Cd₆Nd (space group P4/mmm); PBEsol; energy to promote an f electron to empty band states (Hubbard-I limit): 4.8 eV
PdSm₂As₂ (space group P6₃/mmc); PBEsol; energy to promote an f electron to empty band states (Hubbard-I limit): 5.7 eV
Zn₂Y₃Pr (space group P4/mmm); PBEsol; energy to promote an f electron to empty band states (Hubbard-I limit): 3.3 eV
KDyC₂O₆ (space group C2/c); PBEsol; energy to promote an f electron to empty band states (Hubbard-I limit): 6.2 eV